Simulation summary

unsupported 3-cation-layer HfO2 (210) slab cleaved from the antipolar Pbca phase, Miller indices referred to a 10.0 × 5.2 × 5.0 Å cell, clean surface; HSE06 on r2SCAN+rVV10 geometries (remark: not checked against measurements; it may have no barrier to the lower form; only metastable); γ_surf (mean of both faces): 1.9 J/m^2; ΔE vs. bulk monoclinic (P21/c): 1470.6 meV per cation; vacuum-level difference ΔE_vac between the two sides (absolute value): 0.03 eV
clean Mo(110), reaction Mo(PhEt)2 → C16H19Mo* + H* (by C-H scission; Mo(PhEt)2 = bis(ethylbenzene)molybdenum) at a full inhibitor layer of butanal (bound by butanal → C4H7O* + ½ H2; 5.9 per nm²), less one molecule per cell,, 1.54 nm² surface unit cell, gas-phase pressure of 10 Pa; transition-state theory on optB88-vdW//r2SCAN+rVV10 (remark: not checked against measurements; with estimated vibrations); Arrhenius activation energy of the reaction from the adsorbed state at 250 °C: 1.64 eV; base-10 logarithm of the unimolecular rate constant from the adsorbed state in s⁻¹ at 250 °C: -3.3; log10(k_rev/s⁻¹) at 250 °C: 5.9; log10 of the reaction probability per impingement at T = 250 °C: -14.4
the reaction Ru(PhEt)(chd)* → Ru(cyclo[C(CHCH3)CHCHCHCHCH])(chd)* + H* on Ru(0001) precovered with 7.5 NH per nm², 1.59 nm² cell, PhEt: ethylbenzene, chd: 1,3-cyclohexadiene; optB88-vdW//rev-vdW-DF2 (remark: the same calculation in rev-vdW-DF2 missed its lab check on clean surfaces' barriers; it binds differently on the clean surface); transition-state energy relative to that on the clean surface, both referenced to the gas phase: 1.18 eV
aqueous-phase oxidation of GeH(GeH3)(SiH3)-SiH3 (a cluster representing SiGe) at the Ge-Si bond by the HO2⁻ ion, 3 additional explicit water molecules, 1 M etchant, stepwise oxidation, alternative to the lowest pathway found; r2SCAN-D4/SMD//B3LYP-D4 (remark: this method missed its lab check; ωB97M-V's barriers for Ge and SiGe are far above those from measured etch rates); Δ‡G at 25 °C (greatest increase from the reactants or any preceding local minimum): 34.1 kJ mol⁻¹